{"formula": "CsNaOsO4", "sg": "I-4", "xc": "DFT (r2SCAN)", "remark": "without LO-TO splitting", "highest phonon wavenumber at q = 0 (without LO–TO splitting) [1/cm]": 899}
{"formula": "SnTiSiGeO7", "sg": "P1", "case": "in the unit cell of SnHfSiGeO7", "xc": "DFT (r2SCAN)", "remark": "without LO-TO splitting", "highest phonon wavenumber at q = 0 (without LO–TO splitting) [1/cm]": 897}
{"formula": "PtRh2", "sg": "P-3m1", "xc": "MACE-MPA-0 (machine-learned potential)", "volume per atom [Å^3/atom]": 15}
{"formula": "ScAlSn", "sg": "I4/mmm", "xc": "DFT (r2SCAN)", "E_form [eV/atom]": -0.5}
{"formula": "InAl3Sb2As2", "sg": "Amm2", "xc": "SevenNet-0 (machine-learned potential)", "remark": "without LO-TO splitting", "highest phonon wavenumber at q = 0 (without LO–TO splitting) [1/cm]": 305}
{"formula": "Ga2AlBN4", "sg": "P-42m", "case": "+1.5% shear strain between [100] and [001]", "xc": "hybrid DFT (HSE06)", "calculated direct gap Eg,dir [eV]": 4.263}
{"formula": "Sr2AgAuO4", "sg": "C2/m", "xc": "DFT (LDA)", "volume per atom [Å^3/atom]": 15}
{"formula": "Li2HgGeTe4", "sg": "I-42m", "xc": "DFT (PBEsol)", "bulk modulus B0 [GPa]": 29}